Calculated properties

- α-cristobalite SiO2(101) terminated by 4.9 non-geminal single silanol groups per nm², reaction Hf-O-H* + ZrCl4 → Hf-O-ZrCl3* + HCl (next cycle's ligand exchange; following O-H* + HfCl4 → O-HfCl3* + HCl and then O-HfCl3* + H2O → O-HfCl2(OH)* + HCl and then O-HfCl2(OH)* + H2O → O-HfCl(OH)2* + HCl and then O-HfCl(OH)2* + H2O → O-Hf(OH)3* + HCl; the grafted Hf is bonded to one O and one OH of the surface), 1.63 nm² supercell: RPBE//r²SCAN+rVV10 (remark: r2SCAN+rVV10 missed its lab check on barriers; a lower path may exist) energy barrier measured from the adsorbed state 1.13 eV, overall barrier height, largest energy difference between any state and a later, higher one, counting desorption 1.13 eV
- (111) face of germanium capped with hydrogen atoms, reaction Ga(CH3)3(g) + H* → Ga(CH3)2* + CH4(g) (exchange with a surface group; the two bonds swap partners) at a surface Ge atom, 1.25 nm² supercell: ωB97M-V//r²SCAN+rVV10 with a CCSD(T) cluster correction (remark: not checked against measurements) energy barrier measured from the adsorbed state 1.17 eV, transition-state energy relative to the separated reactants 0.74 eV, reverse barrier height with respect to the products in their adsorbed state 2.05 eV, overall barrier height, largest energy difference between any state and a later, higher one, counting desorption 1.17 eV